{"formula": "hafnium digermanide (HfGe₂)", "sg": "P6/mmm", "xc": "HSE06", "near-Fermi-level density of states (DOS, window half-width ≈ 0.2 eV) [states/eV per atom]": 0.424, "mean Fermi velocity ⟨vF⟩ [10⁵ m/s]": 8.736}
{"formula": "Ru₂TaMg", "sg": "P4/mmm", "xc": "vdW-DF", "near-Fermi-level density of states (DOS, window half-width ≈ 0.2 eV) [states/eV per atom]": 0.570, "mean Fermi velocity ⟨vF⟩ [10⁵ m/s]": 4.598}